Calculated properties

With r2SCAN meta-GGA, we obtain for rhombohedral AlCuNiLa [#160] a reflectance (450 nm) of 48 %, a reflectance (550 nm) of 52 %, a reflectance (633 nm) of 60 % and a reflectance (650 nm) of 61 %.